We ran HISS+SOC on Cu2Ni3Lu [P6/mmm, no. 191] and found that its electronic density of states near the Fermi level (within about 0.4 eV) is 0.385 states/eV per atom.

We ran r2SCAN+SOC on AuAgRh2Hf8 [I4/mmm, no. 139] (-3% (110) biaxial strain) and found that its electronic density of states near the Fermi level (within about 0.4 eV) is 0.567 states/eV per atom.

When Ti6LiZn2Sn3 [C2/m] is calculated with SG4, the electronic density of states near the Fermi level (within about 0.4 eV) is 0.891 states/eV per atom and the energy relative to the composition-weighted average of Ti2ZnSn and Ti2LiSn in their P4/mmm forms is -5.162 meV per atom.

When Pt4S3Se5 [P3m1] (+3% biaxial strain in the (0001) plane, other dimensions held) is calculated with rev-vdW-DF2, the electronic density of states near the Fermi level (within about 0.4 eV) is 0.218 states/eV per atom.

We ran r²SCAN on Co3FeB2 [Fmm2, no. 42] and found that its electronic density of states near the Fermi level (within about 0.4 eV) is 0.558 states/eV per atom, its DOS spin polarization near EF is -56.40 %, its highest Gamma-point phonon wavenumber of the calculated cell is 572.8 1/cm and its maximum spin magnetic moment on a single atom is 2.718 Bohr magnetons.

When Sn2CdZnSc2 [Amm2, no. 38] is calculated with vdW-DF-C09, the electronic density of states near the Fermi level (within about 0.4 eV) is 0.443 states/eV per atom.

We ran vdW-DF2 on AuAg3Nb [Cm, no. 8] and found that its electronic density of states near the Fermi level (within about 0.4 eV) is 0.912 states/eV per atom and its energy relative to the composition-weighted average of NbAu4 and NbAg4 in their I4/m forms is -39.33 meV per atom.

We ran GGA-PBEsol on Au2InBi2Sb [P-4m2] and found that its electronic density of states near the Fermi level (within about 0.4 eV) is 0.428 states/eV per atom and its highest Gamma-point phonon wavenumber of the calculated cell is 121.2 1/cm.

When TaInSe4 [P2/c, no. 13] (+2% strain along the [100] axis, no transverse cell relaxation) is calculated with MS2, the electronic density of states near the Fermi level (within about 0.4 eV) is 0.153 states/eV per atom.

When BaZn2GaSn [Fmm2] is calculated with GGA-PBEsol, the electronic density of states near the Fermi level (within about 0.4 eV) is 0.336 states/eV per atom and the highest Gamma-point phonon wavenumber of the calculated cell is 188.4 1/cm.

We ran r²SCAN on RhCaN [P4_2/mmc, no. 131] and found that its electronic density of states near the Fermi level (within about 0.4 eV) is 0.420 states/eV per atom.

We ran GGA-PBEsol on W2S3Se [Imm2, no. 44] (using the Sn2S3Se cell parameters) and found that its electronic density of states near the Fermi level (within about 0.4 eV) is 0.583 states/eV per atom.

When Al3Co2Ir [P4/mmm, no. 123] is calculated with PBEsol+SOC, the electronic density of states near the Fermi level (within about 0.4 eV) is 0.401 states/eV per atom, the maximum spin magnetic moment on a single atom is 0.176 Bohr magnetons and the maximum on-site orbital magnetic moment (absolute value) is 0.009 Bohr magnetons.

We ran GGA-PBEsol on Ir3Fe [P4/mmm, no. 123] (+1.5% (001) biaxial strain) and found that its electronic density of states near the Fermi level (within about 0.4 eV) is 1.097 states/eV per atom, its highest Gamma-point phonon wavenumber of the calculated cell is 228.6 1/cm, its maximum spin magnetic moment on a single atom is 2.418 Bohr magnetons, its strain energy Es is 9.742 meV per atom and its average of the two in-plane principal stresses (tension taken as positive) is 7.367 GPa.

When TaPd3Si2 [P4/mmm] is calculated with GGA-PBEsol, the electronic density of states near the Fermi level (within about 0.4 eV) is 0.614 states/eV per atom and the highest Gamma-point phonon wavenumber of the calculated cell is 292.1 1/cm.

We ran GGA-PBEsol on Pt3Ta [Fmmm, no. 69] and found that its electronic density of states near the Fermi level (within about 0.4 eV) is 0.441 states/eV per atom.

When BiNi4Mn4Sb3 [P-43m, no. 215] is calculated with GGA-PBEsol, the electronic density of states near the Fermi level (within about 0.4 eV) is 0.284 states/eV per atom, the G_VRH is 52.22 GPa, the modulus of elasticity (Hill average) is 137.2 GPa, the elastic constant C11 is 186.6 GPa, the elastic constant C12 is 91.09 GPa and the elastic constant C44 is 55.41 GPa.

When BaZn2AlSi [Fmm2] is calculated with GGA-PBEsol, the electronic density of states near the Fermi level (within about 0.4 eV) is 0.332 states/eV per atom and the highest Gamma-point phonon wavenumber of the calculated cell is 328.6 1/cm.

When WHf3O8 [Immm, no. 71] is calculated with r²SCAN, the electronic density of states near the Fermi level (within about 0.4 eV) is 0.507 states/eV per atom.

When PtRuO4 [Cmmm, no. 65] is calculated with LDA, the electronic density of states near the Fermi level (within about 0.4 eV) is 0.569 states/eV per atom.

When L12 SnPt3 is calculated with r2SCAN+SOC, the electronic density of states near the Fermi level (within about 0.4 eV) is 0.332 states/eV per atom.

When Ni4La4As2SbP [Imm2, no. 44] is calculated with GGA-PBEsol, the electronic density of states near the Fermi level (within about 0.4 eV) is 0.566 states/eV per atom, the G_VRH is 44.45 GPa, the modulus of elasticity (Hill average) is 116.7 GPa, the highest Gamma-point phonon wavenumber of the calculated cell is 339.5 1/cm, the νH is 0.313 and the polycrystalline longitudinal sound velocity is 4.680 km/s.

When HfTi3N2 [Imma] is calculated with GGA-PBEsol, the electronic density of states near the Fermi level (within about 0.4 eV) is 0.496 states/eV per atom, the highest Gamma-point phonon wavenumber of the calculated cell is 644.4 1/cm and the energy relative to the composition-weighted average of Ti2N and Hf2N in their P42/mnm forms is 25.03 meV per atom.

We ran MS0 on Nb6As5P [P-62m, no. 189] and found that its electronic density of states near the Fermi level (within about 0.4 eV) is 0.275 states/eV per atom.

We ran r2SCAN-L on Rh2NiScB2 [Cccm, no. 66] and found that its electronic density of states near the Fermi level (within about 0.4 eV) is 0.423 states/eV per atom.

We ran AM05 on Mg2HfZr3In6 [I4mm] and found that its electronic density of states near the Fermi level (within about 0.4 eV) is 0.581 states/eV per atom.

When AlGa4InNSb5 [Cm, no. 8] is calculated with LDA, the electronic density of states near the Fermi level (within about 0.4 eV) is 0.153 states/eV per atom.

We ran LDA on AlWMoTi3 [I4/mmm, no. 139] and found that its electronic density of states near the Fermi level (within about 0.4 eV) is 1.032 states/eV per atom.

When CuSiS3 [Pmma, no. 51] is calculated with r2SCAN+D3(BJ), the electronic density of states near the Fermi level (within about 0.4 eV) is 0.347 states/eV per atom, the G_VRH is 16.29 GPa, the modulus of elasticity (Hill average) is 42.14 GPa, the highest Gamma-point phonon wavenumber of the calculated cell is 550.1 1/cm and the νH is 0.293.

We ran BEEF-vdW on Ga3Mg5Sr2 [Amm2, no. 38] and found that its electronic density of states near the Fermi level (within about 0.4 eV) is 0.544 states/eV per atom.

We ran LDA on Ba6InGaO10 [I-42m] (+1.5% biaxial strain in the (001) plane) and found that its electronic density of states near the Fermi level (within about 0.4 eV) is 1.111 states/eV per atom.

When Zn2CuNb [Cmmm, no. 65] is calculated with HSE06, the electronic density of states near the Fermi level (within about 0.4 eV) is 0.328 states/eV per atom.